Compound & Space group & System & Method & Remark & Result \\
\hline
4H-SiC & P63mc & Mg on Si's site, 4H polytype, charge +1, spin 3/2, on the quasi-cubic site of Si, about C3v symmetry, nucleus: C with 4 Si at 1.90 to 1.92 Å, 3.15 Å from the atom with the most spin & r²SCAN on HSE06 geometries & in a test radical the isotropic part was over 25% off the all-electron value & ¹³C Fermi contact term a 3.78 MHz; dipolar ¹³C hyperfine coupling constant T (A∥ = a$_{iso}$ + 2T) -1.05 MHz \\
CH$_3$CH$_2$CH$_2$CH$_2$* → CH$_3$CH$_2$CH$_2$CH* + H* on Ru(0001) & - & - & rev-vdW-DF2 & not checked against measurements & reaction energy with each species adsorbed separately -0.42 eV \\
(2×1) Si(100) with H on every dimer atom, one each & - & etch step F2(g) → F (on a further Si) + F (on its neighbour Si), with the surface's Si-Si parted (the first reaction of F2 near the Si-Si dimer bond of (*Si)2(*SiH)SiH; doped with P; P in place of a subsurface Si, two bonds from the site), periodic surface cell, 1.18 nm² in area & r²SCAN+rVV10 & not checked against measurements; the path was followed in a higher electronic state & reaction energy from the separated reactants to the product -6.09 eV \\
fluorite-type ScH2 & Fm-3m & r2SCAN structure & DFT-HSE06 & - & ballistic conductance per unit area across the (001) plane 0.544 ×10¹⁵ S/m²; ballistic conductance per unit area across the (110) plane 0.587 ×10¹⁵ S/m²; ballistic conductance per unit area across the (111) plane 0.621 ×10¹⁵ S/m² \\
amorphous 5:1:6 indium-gallium-zinc oxide & - & H atom (of a hydroxyl; nearest O at 0.978 and 1.64 Å; its O has Zn at 2.09 Å (which has 5 O), In at 2.13 Å (6 O)) at interstitial H (charge -1; as a hydroxyl; nearest metals In at 2.5 Å, In at 2.6 Å, Zn at 2.6 Å, Zn at 2.7 Å and In at 2.9 Å) & DFT-r2SCAN & such values missed their lab check, which had only other elements; a learned potential made the glass; it may ionize in a larger cell; metals trap two of the electrons, and in HSE06 such forms are almost never as stable as charge +1; includes a lasting rearrangement of the glass & ²H QCC (C_Q) 0.241 MHz; EFG asymmetry parameter η 0.10 \\
amorphous Si$_3$N$_4$ with 4.3×10¹⁴ cm⁻² NH$_2$ and 4.3×10¹⁴ cm⁻² NH & - & reaction [C2F3O2]* + Ru(tmm)(CO)3 → [C2F3O2]Ru(tmm)(CO)2* + CO (Ru(tmm)(CO)3 = tricarbonyl(trimethylenemethane)ruthenium) at a full inhibitor layer of CF3COOH (bound by CF3COOH + NH2* → C2O2F3* + NH3; 3.4 per nm²), surface cell area 1.16 nm², p = 10 Pa & transition-state theory on optB88-vdW//r²SCAN+rVV10 & not checked against measurements; an unconfirmed saddle; its edge-sharing tetrahedra may be unusually reactive; one patch of a glass that a learned potential made; the slab has a lower form; with estimated vibrations & Arrhenius parameter E$_a$ for the rate constant from the adsorbed state at 250 °C 1.68 eV; base-10 logarithm of the unimolecular rate constant from the adsorbed state in s⁻¹ at 250 °C -2.8; lg(k$_{rev}$/s⁻¹), T = 250 °C 11.1; base-10 logarithm of the reactive sticking coefficient, 250 °C -14.3 \\
amorphous 2:1:2 indium-gallium-zinc oxide & - & In atom (with a share of the trapped electrons; neighbours O at 2.10, 2.12, 2.12 and 2.64 Å; nearest metal In at 2.88 Å; 3.46 Å from the defect) at an O vacancy holding one H (charge -1; as H on metal; the missing O was bonded to 2 In, 1 Ga and 1 Zn; nearest metals Zn at 1.9 Å, In at 2.0 Å, In at 2.5 Å, Ga at 2.6 Å and Zn at 3.2 Å) & HSE06 ΔSCF on r²SCAN geometries & not checked against measurements; a learned potential made the glass; metals trap two of the electrons, and in HSE06 such forms are almost never as stable as charge +1; without the cell's charged background, about 0.2 eV higher per unit of positive charge & E$_B$(In 3d) − ⟨E$_B$(In 3d, defect-free film)⟩ -0.34 eV \\
Ti(N(CH3)2)4 adsorbed on Si-terminated C49-TiSi2(021) (axes a < c < b) & - & - & optB88-vdW//rev-vdW-DF2 & the same calculation in rev-vdW-DF2 missed its lab check & binding energy to the surface (negative if bound) -1.80 eV; energy of formation from Ti(s), CH$_4$(g), NH$_3$(g) and H$_2$(g) 3.66 eV \\